Simulation summary

Q: What does transition-state theory on rev-vdW-DF2//r2SCAN+rVV10 give for tetraisopropoxohafnium adsorbed on a full inhibitor layer of (dimethylamino)trimethylsilane (bound by SiMe3(NMe2) + H* → SiC3H9* + C2H7N; 2.5 per nm²) on a-HfO2 with an OH site density of 6.7 sites/nm² (1.19 nm² cell, gas at 10 Pa) (remark: not checked against measurements; crowded by its periodic images; one patch of a glass that a learned potential made; with estimated vibrations)?
A: The log₁₀ of the equilibrium fractional surface coverage of the undissociated molecule at 250 °C, reactions excluded is -8.5.

Task: estimate the transition-state theory on rev-vdW-DF2//r2SCAN+rVV10 result for hydridodimethylaluminium adsorbed on a full inhibitor layer of aniline (bound by aniline → C6H6N* + ½ H2; 4.5 per nm²) on clean (100) surface of TiN (1.78 nm² cell, gas at 10 Pa) (remark: not checked against measurements; with estimated vibrations).
Answer: log₁₀ of the equilibrium fractional surface coverage of the undissociated molecule at 250 °C, reactions excluded -10.8

Task: estimate the transition-state theory on rev-vdW-DF2//r2SCAN+rVV10 result for the reaction O-H* + Ru(EtCp)(NC4H4) → O-Ru(NC4H4)* + EtCpH (Ru(EtCp)(NC4H4) = (ethylcyclopentadienyl)(pyrrolyl)ruthenium) on methyl-terminated amorphous SiO2 with residual OH (2.8 Si-CH3 and 1.4 OH per nm²), a model of SiOCH (1.45 nm² cell, gas at 10 Pa) (remark: this method missed its lab check on sticking probabilities; a lower path may exist; one patch of a glass that a learned potential made; the slab may have a lower form).
Answer: log10 of the first-order rate constant for reaction of the adsorbed species, in s⁻¹, at 250 °C -9.5

Task: estimate the r2SCAN+rVV10 result for an inhibitor layer of (tert-butyl)(dimethylamino)dimethylsilane (bound by SiMe2(tBu)(NMe2) → SiC8H20N* + ½ H2) on bare W(110) (1.48 nm² cell, 0.7 molecules per nm²) (remark: its electronic state is in doubt).
Answer: ⟨d(Si–W)⟩ for bonds to the surface 3.16 Å, ⟨d(C–W)⟩ for bonds to the surface 2.36 Å, ⟨d(N–W)⟩ for bonds to the surface 2.40 Å, mean Bader charge summed over the atoms of a molecule's largest adsorbed fragment -0.61 e and shift in the slab cell's dipole moment on inhibitor coverage, relative to the uninhibited surface (positive end towards vacuum counted as positive) 0.96 e Å